Computed values

## bixbyite indium sesquioxide, interstitial F (F_i), charge 0, spin 1/2, about C1 symmetry, nucleus: In with 6 O at 2.11 to 2.24 Å, 4.64 Å from the atom with the most spin
hybrid DFT (HSE06) results
remark: the isotropic part lacks core polarization
A(¹¹⁵In) principal value (smallest in magnitude): -18.0 MHz
principal ¹¹⁵In hyperfine coupling constant of intermediate magnitude: -21.6 MHz
largest-magnitude principal component of the indium-115 hyperfine interaction: -21.7 MHz

## InGaZnO4 (P2/m), Se on O's site, Ga and Zn ordered in rows, charge +3, spin 1/2, on the O site with 1 Ga and 3 In at a mean 2.15 Å, about C1 symmetry, nucleus: In with 6 O at 2.15 to 2.27 Å, 3.2 Å from the atom with the most spin
hybrid DFT (HSE06) results
remark: this charge is never the stable one; the isotropic part lacks core polarization
A(¹¹⁵In) principal value (smallest in magnitude): -49.6 MHz
principal ¹¹⁵In hyperfine coupling constant of intermediate magnitude: -50.8 MHz
largest-magnitude principal component of the indium-115 hyperfine interaction: -55.1 MHz